InGaTe2, 2D form / PBE+D4 (remark: doubtful) / IP: 5.25 eV
AsSbSe2Te, 2D form, two layers, turned 180°, Se over Se / vdW-DF-cx (remark: doubtful) / EA: 4.98 eV
Y2GaN3 in P-3m1 / GGA-PBE / theoretical bandgap: 0.99 eV
NiWNb2Mo4 in P4/mmm, 1 + 1 superlattice / PET-OMat-S (machine-learned potential) / polycrystalline shear modulus in the Voigt-Reuss-Hill approximation: 75.42 GPa / Young's modulus E in the Hill approximation: 202.7 GPa
NbSbTe8 in P422, 1 + 1 superlattice / PET-OMat-S (machine-learned potential) / mean atomic volume: 33.8 Å³/atom
SnSb in P6/mmm, 1 + 1 superlattice / GGA-PBEsol / DOS near EF (about ±0.4 eV): 0.537 states/eV per atom
Fe2Co2NiPd in P3m1, 2 + 2 superlattice / GGA-PBEsol / E_form: 0.10 eV atom⁻¹
InScSTe2, 2D form / r²SCAN (remark: doubtful) / IP: 5.16 eV
ZrWN2 in P-6m2 / GGA-PBE / unit-cell parameter a: 3.673 angstrom / lattice parameter c: 4.424 angstrom / density: 9.740 g/cm³ / avg. NN distance rNN: 2.120 angstrom / average distance between W and its 5 nearest neighbours: 2.157 angstrom
BiSbSe2Te, 2D form / r2SCAN+rVV10 / EA: 4.69 eV
In3PAs2 in Imm2 / SevenNet-l3i5 (machine-learned potential) / mean atomic volume: 28.6 Å³/atom
HfCl4 in P2/c / PET-OMAD-S+D3(BJ) (machine-learned potential) / E_form: -1.93 eV atom⁻¹ [observed: formation enthalpy -237 kcal/mol (298 K)]
PtAu in Cmme, 2 + 2 superlattice / SCAN (remark: doubtful) / DOS near EF (about ±0.4 eV): 0.679 states/eV per atom
Cu2Co2N in P4/mmm / rSCAN / theoretical bandgap: 0.00 eV
TiSe2, 2D form / LDA (remark: doubtful) / electron work function: 5.58 eV
PtSSe, sheet, two layers, parallel, Se over Se / PET-OMat-S+D3(BJ) (machine-learned potential) / interlayer binding energy of the bilayer: 0.613 J m-2
AlGaP2O8 in C2, 1 + 1 superlattice / r²SCAN / harmonic mean of the directional hole effective masses: 3.073 mₑ
Pb4GeCSn2 in P-4m2, 1 + 1 superlattice / PET-OMAD-S (machine-learned potential) / E_form: 0.66 eV atom⁻¹
SnBiSbTe4, 2D form, two layers, parallel, Te over a deeper Te / LDA / interlayer binding energy of the bilayer: 0.351 J m-2
Ga6P5As in Cm / MACE-MPA-0+D3(BJ) (machine-learned potential) / polycrystalline shear modulus in the Voigt-Reuss-Hill approximation: 41.29 GPa / Young's modulus E in the Hill approximation: 106.4 GPa / max. Γ phonon freq. (computed cell): 373.1 cm⁻¹ / polycrystalline Poisson's ratio ν (Hill average): 0.289 / HV (empirical estimate): 6.234 GPa / longitudinal wave velocity of the polycrystalline aggregate: 5.659 km/s
V2SSeTe2 in P3m1 / GGA-PBEsol / DOS near EF (about ±0.4 eV): 0.622 states/eV per atom / spin polarization near the Fermi level: -21.73 % / largest single-site spin moment (m_max): 0.705 μ_B
ZnHgS2 in P3m1 / HSE03 / theoretical bandgap: 1.30 eV
Al2AsP in P3m1, 2 + 2 superlattice / r²SCAN / conduction-band effective mass: 0.36 mₑ
LuScPBi in P2/m, 1 + 1 superlattice / GGA-PBEsol / density: 8.310 g/cm³ / avg. NN distance rNN: 2.767 angstrom / unit-cell parameter a: 6.783 angstrom / lattice parameter b: 3.918 angstrom / lattice parameter c: 7.277 angstrom / angle between the a and c axes of the conventional cell: 108.1 deg